Calculated properties

r2SCAN predicts that Ac<sub>2</sub>ClF<sub>5</sub> in Immm, No. 71 has a shortest Ac–F distance of 2.35 Å and a shortest Ac–Cl distance of 3.29 Å.
r2SCAN+U gives Li<sub>3</sub>O<sub>8</sub>TiV<sub>4</sub> in C2/m, No. 12 a shortest Ti–O distance of 1.99 Å, a shortest V–O distance of 2.06 Å and a shortest Li–O distance of 2.12 Å.
r2SCAN gives Fe<sub>4</sub>V<sub>3</sub>WZr<sub>4</sub> in Amm2, No. 38 a shortest V–Fe distance of 2.51 Å, a shortest V–W distance of 2.54 Å and a shortest Zr–Fe distance of 2.96 Å.
r2SCAN predicts that Co<sub>2</sub>Mn<sub>5</sub> in R-3m, No. 166 has a shortest Mn–Co distance of 2.48 Å and a Mn–Mn nearest-neighbor distance of 2.51 Å.
r2SCAN+U predicts that CrF<sub>6</sub>Li<sub>2</sub>Na in R3, No. 146 has a shortest Li–F distance of 1.90 Å, a shortest Cr–F distance of 1.91 Å and a shortest Na–F distance of 2.19 Å.
r2SCAN predicts that CsTl2F7 in Cmmm has a shortest Tl–F distance of 2.19 Å and a shortest Cs–F distance of 3.06 Å.
r2SCAN predicts that CuNi<sub>2</sub>PdSc<sub>4</sub> in R-3m, No. 166 has a shortest Sc–Cu distance of 2.75 Å, a shortest Sc–Ni distance of 2.76 Å and a shortest Sc–Pd distance of 2.79 Å.
r2SCAN+U predicts that CaCrO<sub>6</sub>Si<sub>2</sub> in C2/c, No. 15 has a shortest Si–O distance of 1.58 Å, a shortest Cr–O distance of 2.03 Å and a shortest Ca–O distance of 2.29 Å.
r2SCAN predicts that CaGd<sub>4</sub>N<sub>4</sub>O in I4/m, No. 87 has a shortest Gd–N distance of 2.43 Å and a shortest Ca–O distance of 2.47 Å.
r2SCAN predicts that Au<sub>3</sub>Ba<sub>2</sub>In<sub>4</sub>Pd in P-4m2, No. 115 has a shortest Au–In distance of 2.73 Å, a shortest Pd–In distance of 2.73 Å and a shortest Ba–Pd distance of 3.60 Å.
r2SCAN predicts that Ag<sub>2</sub>F<sub>14</sub>ZnZr<sub>2</sub> in C2/m, No. 12 has a shortest Zr–F distance of 2.00 Å, a shortest Zn–F distance of 2.01 Å and a shortest Ag–F distance of 2.02 Å.
r2SCAN gives CdAmTiSbO7 in Imma a shortest Sb–O distance of 1.96 Å, a shortest Ti–O distance of 1.96 Å, a shortest Cd–O distance of 2.18 Å and a shortest Am–O distance of 2.27 Å.
r2SCAN+rVV10 predicts that AuCsHgSe<sub>2</sub> in Cmme, No. 67 has a shortest Au–Se distance of 2.42 Å, a shortest Hg–Se distance of 2.72 Å and a shortest Cs–Se distance of 3.70 Å.
r2SCAN+rVV10 predicts that I<sub>4</sub>InOTa in C2, No. 5 has a shortest Ta–O distance of 1.88 Å, a shortest Ta–I distance of 2.77 Å and a shortest In–I distance of 3.45 Å.
r2SCAN gives Fe<sub>9</sub>Hf<sub>2</sub>Y in R-3m, No. 166 a Fe–Fe nearest-neighbor distance of 2.45 Å, a shortest Hf–Fe distance of 2.87 Å and a shortest Y–Fe distance of 2.89 Å.
r2SCAN+rVV10 gives C16H8F4I2N2S in C2/c a shortest C–H distance of 1.08 Å, a shortest C–F distance of 1.34 Å, a shortest C–N distance of 1.34 Å, a C–C nearest-neighbor distance of 1.39 Å, a shortest C–S distance of 1.75 Å and a shortest C–I distance of 2.10 Å.